We ran DFT-PBEsol on Sb at the Σ19 (116) symmetric tilt grain boundary about [1-10] in bcc Mo (Γ = 1/0.61 atoms/nm²) (remark: only its sign in r2SCAN was checked against measurements) and found that its effect of solute on work of separation, per solute atom, Rice-Wang (positive = cohesion-enhancing, negative = embrittling), without solute rearrangement to other surface sites is -1.31 eV. When the C54 TiSi2(001)/TaN(0001) (WC type, Ta-terminated) coincidence interface with P at a substitutional Si site (solute coverage of one atom per 1.38 nm², surface unit cells matched 7:19, relative rotation 4.2°, -1.2% and -1.8% strain on TaN, a < b < c setting) is calculated with DFT (r2SCAN) (remark: this method missed its lab check; an idealized interface, with no sites tried inside the TaN; the host has moments that may be an artifact; the conductor would break within itself first), the change in ideal work of separation per segregant atom, Rice-Wang thermodynamic model, segregant on the TaN fracture surface (negative if embrittling) is -0.88 eV and the segregation-induced change in W_sep per unit area (solute staying on the TaN fracture surface) is -0.10 J m⁻². We ran DFT-PBEsol on Cu at the coincidence interface of Ir(111) with N-terminated wurtzite AlN(000-1) (one solute atom per 0.77 nm², matched at 4:3 surface cells, rotated by 30°, AlN strained by 1% and 1%) (remark: the same calculation in r2SCAN missed its lab check; an idealized interface, with no sites tried inside the AlN; the fracture surfaces are metastable) and found that its Rice-Wang embrittlement energy per solute atom, signed negative for embrittlers and positive for cohesion enhancers, solute ending up on the Ir fracture surface is -1.29 eV. We ran DFT (r2SCAN) on a solute B atom at the [001] symmetric tilt CSL boundary Σ17(410) in fcc Cu (Γ = 1/0.79 atoms/nm²) (remark: only its sign was checked against measurements) and found that its Rice-Wang strengthening energy per solute atom (positive = strengthening, negative = embrittling), solute in its most stable site on either fracture surface is 0.48 eV and its ΔW_sep (solute at its lowest-energy fracture-surface site) is 0.10 J m⁻².